Simulation summary

C7H5BrClNO2 (P1) was studied in r2SCAN+rVV10, where its average atomic basin volume of carbon from Bader analysis equals 8.7 Å3, its average atomic basin volume of hydrogen from Bader analysis equals 6.1 Å3, its average atomic basin volume of oxygen from Bader analysis equals 16.2 Å3, its average atomic basin volume of nitrogen from Bader analysis equals 15.8 Å3, its average atomic basin volume of bromine from Bader analysis equals 34.1 Å3 and its average atomic basin volume of chlorine from Bader analysis equals 28.1 Å3.
La2 Pt6 Sb1 (C2/m, #12) was studied in r²SCAN, where its elastic constant C46 equals -4.9 GPa.
Pd2Pt2P (Ccc2) was studied in r²SCAN, where its ε_1 at 633 nm equals -5.8 and its Im(ε) at 633 nm equals 21.
Within r²SCAN, B3 Fe1 Rh6 (Cm, #8) is found to have a mean Bader effective charge Q_B of Fe of 0.76 e, a mean Bader effective charge Q_B of Rh of -0.15 e and a mean Bader effective charge Q_B of B of 0.05 e.
Within r2SCAN+U, Cs2 Mn1 O7 P2 (Pnma, #62) is found to have a nearest-neighbour P–O distance of 1.50 Å, a nearest-neighbour Mn–O distance of 2.06 Å and a nearest-neighbour Cs–O distance of 2.89 Å.
KPrP4O12 (P21) was studied in r²SCAN, where its n-type DOS effective mass equals 0.59 m₀, its 300 K effective density of conduction-band states N_C equals 1.1e+19 cm⁻³, its CB1–CB2 separation equals 0.33 eV, its m_h* equals 6.2 m₀, its hole DOS effective mass equals 9.1 m₀ and its N_V (300 K) equals 6.9e+20 cm⁻³.
Within r2SCAN + spin-orbit coupling, Ba5 N5 Nb1 (Pbcm, #57) is found to have a VB spin splitting of 0.00 meV, a valence-band spin-splitting strength α_v of 0.00 eV Å, a magnitude of the conduction-band spin splitting of 0.00 meV and a spin-splitting parameter α of the conduction band of 0.00 eV Å.
Within r²SCAN, Ca6Al2N (I4/mmm) is found to have a wavelength at the reflectance minimum of 480 nm and a reflectivity at the dip of 40 %.
Within r²SCAN, Cl1 F5 Rb2 Re1 (I4mm, #107) is found to have a magnitude of m_s(Re) with SOC of 1.40 Bohr magnetons.
Within HSE06, Ag1 F6 K1 Ti1 (P312, #149) is found to have a computed band gap of 4.62 eV.
Within r²SCAN, Cu2 O4 Sc1 Y1 (P-3m1, #164) is found to have an in-plane (ab) electron effective mass of 0.97 m₀ and an electron mass parallel to the c-axis of 1.5 m₀.
Within r²SCAN, YScIr2 (P4/mmm) is found to have an enthalpy of formation of -0.96 eV atom⁻¹.
Ag1 Cd1 Hg1 Y1 (F-43m, #216) was studied in r²SCAN, where its enthalpy of formation equals -0.39 eV atom⁻¹.
Within r²SCAN, Ir1 Mg3 (P63/mmc, #194) is found to have an unscreened Drude plasma energy of 4.93 eV, a smallest eigenvalue of the unscreened plasma frequency tensor of 4.83 eV, a lowest-energy plasmon of 13.94 eV, a −ε′/ε″ (633 nm) of 0.16, an α_s (opaque sample) of 36 % and a visible light transmission (VLT) through a 10 nm film of 26 %.
Within r²SCAN, Ir1 Rh6 Ta1 (P4/mmm, #123) (remark: metallic, and in good metals electrons carry most of the heat) is found to have a B/G of 1.86, a longitudinal acoustic velocity of 5.89 km/s, a speed of sound (transverse waves) of 3.30 km/s, a Debye sound velocity v_D of 3.67 km/s, a Debye temperature of 452 K and a κ_min of 1.2 W/(m·K).
Be2 F7 Li1 Na2 (P-421m, #113) was studied in r²SCAN, where its splitting of the top two valence bands equals 0.00 eV.
Within HSE06, SrY2Si3O10 (P-1) is found to have a computed smallest direct band-gap energy E_g,dir of 6.95 eV and a computed E_g (with SOC) of 6.82 eV.
Cs1 Ni1 S1 (C2/m, #12) was studied in r2SCAN+rVV10, where its EFG tensor eigenvalue V_zz for Cs equals 6.35 ×10²¹ V/m², its EFG asymmetry parameter η at the Cs site equals 0.69, its Cs NQCC (absolute value) equals 0.527 MHz, its max. NQR freq. (Cs) equals 0.107 MHz, its EFG tensor eigenvalue V_zz for Ni equals -6.06 ×10²¹ V/m² and its EFG asymmetry parameter η at the Ni site equals 0.90.
C5H9N2O8Tm (C2221, #20) was studied in r2SCAN+rVV10, where its splitting of the top two valence bands equals 0.02 eV.
Within r²SCAN, Ba1 Co1 H6 Li1 (P312, #149) is found to have a hull distance of 59 meV/atom, an E_coh of 2.88 eV atom⁻¹ and a D_calc of 3.45 g/cm³.
O5 P1 V1 (P42/mbc, #135) was studied in HSE06, where its computed smallest direct band-gap energy E_g,dir equals 3.42 eV and its computed E_g (with SOC) equals 3.42 eV.
Within r2SCAN+U+rVV10, Cl6 Fe1 Mn1 Rb2 (Immm, #71) is found to have a magnetic moment per atom of 0.10 μ_B/atom.
Cu2 Hf1 Si4 Ta1 (P4mm, #99) was studied in r²SCAN, where its unscreened Drude plasma energy equals 3.30 eV, its smallest eigenvalue of the unscreened plasma frequency tensor equals 1.72 eV, its lowest-energy plasmon equals 19.29 eV, its α_s (opaque sample) equals 45 %, its visible light transmission (VLT) through a 10 nm film equals 18 % and its width of the photon-energy range with hyperbolic dispersion equals 0.09 eV.
Ga3 Nb12 Sn1 (Pmmm, #47) was studied in r²SCAN, where its imaginary part of the interband dielectric function at 0.5 eV equals 117, its imaginary part of the interband dielectric function at 0.75 eV equals 64, its imaginary part of the interband dielectric function at 1 eV equals 30, its imaginary part of the interband dielectric function at 1.25 eV equals 33, its imaginary part of the interband dielectric function at 1.5 eV equals 30 and its imaginary part of the interband dielectric function at 2 eV equals 28.